Computed values

We ran DFT (PBE) on monoclinic TaMo5N6 (C2/m, No. 12) (-2.4% uniaxial strain along [010]) and found that its average DOS within approximately ±0.4 eV of the Fermi level is 0.425 states/eV per atom.
When PdPt3Ni4Si8 (Pm) (at 10 GPa) is calculated with DFT (PBEsol), the average DOS within approximately ±0.4 eV of the Fermi level is 0.266 states/eV per atom.
When orthorhombic ZrSi5C4Ge2 (Pmm2, No. 25) is calculated with AM05 (remark: doubtful: the average over energy may be far from the value at the Fermi level itself, and can even change the other way), the average DOS within approximately ±0.4 eV of the Fermi level is 0.205 states/eV per atom.
When monoclinic RuIr3O8 (C2/m, No. 12) (+3% shear strain between [001] and [100]) is calculated with TPSS, the average DOS within approximately ±0.4 eV of the Fermi level is 0.469 states/eV per atom.
We ran DFT (PBEsol) on GaAl5N3As3 (P3m1) (on the lattice of GaAl5N3P3) and found that its average DOS within approximately ±0.4 eV of the Fermi level is 0.120 states/eV per atom, its G_H is 38.53 GPa, its Young's modulus (Voigt–Reuss–Hill average) is 105.1 GPa, its stiffness matrix element C11 is 176.7 GPa, its stiffness matrix element C12 is 91.80 GPa and its stiffness matrix element C13 is 104.0 GPa.
When monoclinic ordered Hf0.125Zr0.75Ti0.125N (P2/m, No. 10) is calculated with AM05, the average DOS within approximately ±0.4 eV of the Fermi level is 0.339 states/eV per atom.
We ran LAK on C14 YRu2 and found that its average DOS within approximately ±0.4 eV of the Fermi level is 0.989 states/eV per atom.
We ran PBE+D3(BJ) on monoclinic Zr2TiSnS8 (P2/m, No. 10) and found that its average DOS within approximately ±0.4 eV of the Fermi level is 0.127 states/eV per atom.
When TiMoN2 (P-6m2) is calculated with DFT (PBE), the average DOS within approximately ±0.4 eV of the Fermi level is 0.462 states/eV per atom, the spin polarization around the Fermi energy is 3.85 %, the highest spin magnetic moment among all atomic sites is 0.341 μB and the energy per atom referenced to the P63/mmc atomic arrangement is -7.156 meV per atom.
We ran GFN1-xTB (tight binding) on NbWMo2S8 (Pmm2) (-3% biaxial strain in the (010) plane, other dimensions held) (remark: doubtful: it relaxed to a cell whose proportions differ from the given one's by over 8%) and found that its average DOS within approximately ±0.4 eV of the Fermi level is 0.276 states/eV per atom, its E(ε) − E(0) is 18.67 meV per atom and its direction-averaged in-plane stress σ_ip (positive for tension) is -6.360 GPa.
When Au2AlPbO4 (P-6m2) (+2% biaxial strain in the (0001) plane) is calculated with DFT (PBE), the average DOS within approximately ±0.4 eV of the Fermi level is 0.242 states/eV per atom, the E(ε) − E(0) is 4.275 meV per atom and the direction-averaged in-plane stress σ_ip (positive for tension) is 2.554 GPa.
We ran DFT (r2SCAN) on trigonal Hf5NbN6 (P-3m1, No. 164) (-1% biaxial strain in the (0001) plane) and found that its average DOS within approximately ±0.4 eV of the Fermi level is 0.301 states/eV per atom, its E(ε) − E(0) is 3.873 meV per atom and its direction-averaged in-plane stress σ_ip (positive for tension) is -5.115 GPa.